DFT results

With SevenNet-l3i5 (machine-learned potential), we obtain for a V₆Ga₂C(101) slab [I4/mmm] (13.2 Å thick film) a surface energy σ of 1.98 J/m².

With HSE06, we obtain for a Ca₂Zn₃Al(101̄0) slab [P6₃/mmc] (4.8 Å thick film) a work function of 2.87 eV.

Calculations on an AgAl(100) slab [C2/m] (4.1 Å thick film) with r²SCAN yield a mean nearest-neighbor separation of 2.779 Å, a height difference between the highest and lowest nuclei in the film of 2.157 Å and a minimum distance between any two atoms of 2.765 Å.

Calculations on an ordered PbSe₀.₄Te₀.₆(112̄0) slab [R3̄m] (6.7 Å thick film) with HSE06 yield a VBM depth below vacuum of 4.69 eV.

With r²SCAN+D3(BJ), we obtain for a neutral oxygen interstitial in Sr₂Ir₃AgGa₄ [P4̄m2] (30-site supercell, all Δμ = 0 relative to the elemental phases) (remark: doubtful: it includes the strain energy of another functional's geometry) a ΔE_f of -2.20 eV.

With vdW-DF-C09, we obtain for RhPtPdSn [Pmmm] a D(E) averaged from about 0.4 eV below to about 0.4 eV above E_F of 0.797 states/eV per atom.

With PBEsol, we obtain for a neutral Pt-on-Rh antisite in Mo2RhPt [P4/mmm] (32-atom cell, from the pure elements) a ΔE_f of -0.09 eV.

With LDA, we obtain for a neutral Ge vacancy in Si4GeSn3 [Amm2] (32-atom cell, from the pure elements) (remark: doubtful: it includes the strain energy of another functional's geometry) a ΔE_f of 1.77 eV.

Calculations on neutral antisite zinc on the aluminum sublattice in Zn₃Al [I4/mmm] (32-atom supercell, Zn-rich conditions) with BEEF-vdW (remark: doubtful: it includes the strain energy of another functional's geometry) yield a ΔE_f of 0.09 eV.

Calculations on SrAu₄Zn₆ [P6̄m2] with MS-B86bl yield a D(E) averaged from about 0.4 eV below to about 0.4 eV above E_F of 0.359 states/eV per atom.

With PBEsol, we obtain for Sc4Al3N7 [R3m] a computed largest E_g near the Fermi energy of 0.251 eV and a computed energy separation between the highest filled and lowest empty states of 0.251 eV.

Calculations on Yb₂H₂BrCl [P4mm] with PBEsol yield a Debye temperature derived from elastic moduli of 232.4 K.